DFT results

formula & space group & case & measured & functional & result \\
\hline
Ca2OCl2 & P21/c & - & - & r2SCAN & density 2.50 g/cm³; energy above competing phases 31 meV/atom; cohesive energy 4.84 eV/atom \\
IrScLiH6 & F-43m & - & - & r2SCAN & bulk modulus 72 GPa \\
Lu6TeO12 & R-3 & temperature: 300 & - & Boltzmann equation in r2SCAN & mean lattice thermal conductivity in r2SCAN at 300 K 5.5 W/(m K); lattice thermal conductivity in its worst direction at 300 K by the Boltzmann equation in r2SCAN 5.08 W/(m K); ratio of the best direction's lattice thermal conductivity to the worst's at 300 K by the Boltzmann equation in r2SCAN 1.26; mean width of the phonons, as a share of their frequency, at 300 K by the Boltzmann equation in r2SCAN 1.70 %; share of the lattice thermal conductivity that is tunnelling between modes at 300 K by the Boltzmann equation in r2SCAN 6.24 % \\
Bi3S4Br & C2/m & - & - & r2SCAN & volume 34.6 Å³ per atom \\
In2SrSe2S2 & F222 & bands: hse06, direction: fastest, kelvin: 300, field: 100, length: 50 & - & ensemble Monte Carlo (on r2SCAN's valleys corrected by HSE06) & maximum drift velocity of electrons 1.09 10⁷ cm/s; field at which electrons reach 90% of their maximum velocity 63 kV/cm; fall of the electrons' velocity between the field of its maximum and twice that field 8 %; drift velocity of electrons at 100 kV/cm 1.09 10⁷ cm/s; mean energy of electrons at 100 kV/cm 0.189 eV; mean velocity of electrons over their first 50 nm at 100 kV/cm 1.34 10⁷ cm/s \\
AuAg2Ge2Si3P6(110) surface & I-42m & - & - & r2SCAN & surface energy 1.06 J/m² \\
Al4Zn4MgCaGe4 & P3m1 & - & - & r2SCAN & calculated band gap 0.00 eV \\
Pd3BiTe2(10-10) surface & P63/mmc & - & - & r2SCAN+rVV10 & surface energy 0.77 J/m² \\
Zn2CuSr & R-3m & - & - & PBEsol & volume 21.1 Å³ per atom \\
wurtzite magnesium telluride & - & - & density = 3.86 g/cm³ (wurtzite, calculated density); MgTe (phase not stated): cohesive energy = 2.86 eV per atom (heats of formation) & r2SCAN+rVV10 & density 3.77 g/cm³; energy above competing phases -493 meV/atom; cohesive energy 3.19 eV/atom \\
AgCsSiTe3 & P213 & - & - & r2SCAN & volume 39.3 Å³ per atom \\
Rb4Te3S3 & P1 & - & - & r2SCAN+rVV10 & formation energy -0.95 eV per atom \\
AuPtTe2 & R3m & - & - & r2SCAN+D4 & formation energy -0.18 eV per atom \\
Mg2CaSb2 & P-3m1 & - & - & HSE06 & calculated band gap 1.34 eV \\
BaN4 & Pmmn & - & - & r2SCAN & volume 18.6 Å³ per atom \\
alpha-aluminum oxide & - & - & thermal conductivity = 36 W/(m K) (α, 298 K, dense) & Boltzmann equation in r2SCAN & share of the lattice thermal conductivity that is tunnelling between modes at 300 K by the Boltzmann equation in r2SCAN 1.71 %; ratio of the best direction's lattice thermal conductivity to the worst's at 300 K by the Boltzmann equation in r2SCAN 1.10; lattice thermal conductivity in its worst direction at 300 K by the Boltzmann equation in r2SCAN 34.67 W/(m K); mean width of the phonons, as a share of their frequency, at 300 K by the Boltzmann equation in r2SCAN 0.73 %; mean lattice thermal conductivity in r2SCAN at 300 K 35.8 W/(m K) \\
Ti3GaN2(20-21) surface & P63/mmc & - & - & r2SCAN & surface energy 1.82 J/m² \\
CsNdO2 & P63/mmc & - & - & r2SCAN+rVV10 & formation energy -2.83 eV per atom \\
WLa2BaO7 & P21/c & - & - & r2SCAN+rVV10 & formation energy -3.34 eV per atom \\
Ga2Ge2TeSe & R3m & - & - & an independent-particle absorption spectrum (r2SCAN+D4, shifted to HSE06's gap) & calculated height of the onset of absorption above the band gap 0.10 eV; birefringence at 589 nm 0.376; refractive index at 589 nm 3.74 \\
GaZnGeN3 & P21 & - & - & r2SCAN & lattice thermal conductivity in its best direction at 300 K by the Boltzmann equation in r2SCAN 79.14 W/(m K) \\
zinc tin nitride & Pmc21 & - & - & r2SCAN+rVV10 & lattice thermal conductivity in its best direction at 300 K by the Boltzmann equation in r2SCAN 64.85 W/(m K); rise in the lattice thermal conductivity in r2SCAN with dispersion forces at 300 K with one isotope of each element 18.8 % \\
InMg2B2 & P63/mmc & - & - & r2SCAN & calculated band gap 0.00 eV \\
Ta5As4 & I4/m & - & - & r2SCAN & formation energy -0.60 eV per atom \\
Cd3Ag6Sb4Se9S3 & R3 & - & - & HSE06 & calculated band gap 1.60 eV \\
IrBO3 & R-3c & - & - & r2SCAN & magnetic moment 0.00 μB per atom \\
BaGe2As2 & P42mc & temperature: 300 & - & Boltzmann equation in r2SCAN & mean lattice thermal conductivity at 300 K by the Boltzmann equation in r2SCAN 1.56 W/(m K); lattice thermal conductivity in its worst direction at 300 K by the Boltzmann equation in r2SCAN 1.54 W/(m K); ratio of the best direction's lattice thermal conductivity to the worst's at 300 K by the Boltzmann equation in r2SCAN 1.02; mean width of the phonons, as a share of their frequency, at 300 K by the Boltzmann equation in r2SCAN 1.56 %; share of the lattice thermal conductivity that is tunnelling between modes at 300 K by the Boltzmann equation in r2SCAN 8.42 % \\
Be3SiAs2Te2 & I-42d & - & - & HSE06 & calculated band gap 1.59 eV \\
arsenic(III) sulfide & C2 & - & - & r2SCAN+rVV10 & magnetic moment 0.00 μB per atom \\
VCu2LiS4 & P-42m & - & - & r2SCAN & volume 21.3 Å³ per atom \\
AuHgIn & R-3m & - & - & r2SCAN & magnetic moment 0.00 μB per atom \\
TlSbSeS(100) surface & P-1 & - & - & r2SCAN+rVV10 & surface energy 0.28 J/m² \\